DFT results

| formula | method | remark | thermodynamic energy threshold E_thr at 0 K [eV] |
|---|---|---|---|
| gas-phase ion-pair formation e⁻ + Sn(OMe)4 → Sn(OMe)3⁻ + OCH3⁺ (rearranged) + e⁻ | PBE0-D3(BJ)//ωB97X-D3(BJ) | not checked against measurements | 7.23 |